DFT results

baddeleyite-type hafnium oxide, Li–Sc defect pair (Li_{i}–Sc_{Hf})
functional: r²SCAN
remark: some electrons of Sc_Hf–Li_i(-1) may be the host's own
E_bind (Sc_{Hf}′ + Li_{i}^{×} -> (Sc_{Hf}–Li_{i})′, positive means attraction): 0.24 eV